Calculated properties

A surface Al atom (bonded to 3 O, and to Br of the adsorbate; 0.5 Å above the adsorbate-free surface's top heavy atom) beside reacted SiBr4 (split into Br3Si (on Al and O) and Br (on Al)) on clean α-Al2O3(0001) slab (adsorbate coverage of 0.73 per nm²) was studied in HSE06 ΔSCF on r2SCAN+rVV10 geometries (remark: its lab check passed, but had no case like this; its calibration, in a metal, may not carry over; other products may be lower), where its core-level Al 2p3/2 binding energy (from the vacuum level of the adsorbate-free surface, calibrated to one measured line) equals 77.80 eV.
Within HSE06 ΔSCF on r2SCAN+rVV10 geometries, a surface Al atom (bonded to 3 N, and to N of the adsorbate; level with the adsorbate-free surface's top heavy atom; one of 2 alike) beside intact adsorbed SiH(NMe2)3 on clean AlN(10-10) (adsorbate coverage of 1.08 per nm²) (remark: its lab check passed, but had no case like this; its calibration, in a metal, may not carry over; at best metastable, as a reacted form is lower) is found to have a core-level Al 2p3/2 binding energy (from the vacuum level of the adsorbate-free surface, calibrated to one measured line) of 77.88 eV.